First-principles data

When a-HfO2/a-In3GaZn2O8 interface with a nearby oxygen vacancy (at a depth of 2.0 Å in amorphous HfO2 from interface 1, with 2 Hf and 1 Zn nearest neighbors) is calculated with DFT-HSE06 (remark: one site in one model; one charge is only metastable; not converged with the cell's size; a lower structure may be missing; this method missed its lab check), the transition level above valence band of amorphous In3GaZn2O8 (+2/0) is 2.65 eV, the transition level below conduction band of amorphous In3GaZn2O8 (+2/0) is -0.39 eV, the transition level above valence band of amorphous HfO2 (+2/0) is 3.09 eV and the transition level below conduction band of amorphous HfO2 (+2/0) is 2.46 eV.

We ran DFT-HSE06 on H_i point defect near the interface of a-Al2O3 on a-In3GaZn2O8 (0.2 Å from interface 2 in a-Al2O3, bonded to 1 O for q = +1 and to 1 Ga for q = -1) (remark: one site in one model; one charge is only metastable; this method missed its lab check) and found that its transition level above valence band of amorphous In3GaZn2O8 (+1/-1) is 3.35 eV, its transition level below conduction band of amorphous In3GaZn2O8 (+1/-1) is -1.09 eV, its transition level above valence band of amorphous Al2O3 (+1/-1) is 3.86 eV and its transition level below conduction band of amorphous Al2O3 (+1/-1) is 1.58 eV.